DFT results

Q: What does r2SCAN+rVV10 give for the reaction H* → H(g) (desorption of a radical) at a surface C atom on H-passivated diamond(110) (periodic surface cell, 1.07 nm²)?
A: The length of the C-H bond before it breaks is 1.09 Å.